Simulation summary

crystal; symmetry; method; states at the Fermi level per eV per atom of its element (Sr 4d); states at the Fermi level per eV per atom of its element (Pt 5d); states at the Fermi level per eV per atom of its element (Al 3p)
Sr2Pt3Al9; C2/c; r²SCAN; 0.30; 0.075; 0.13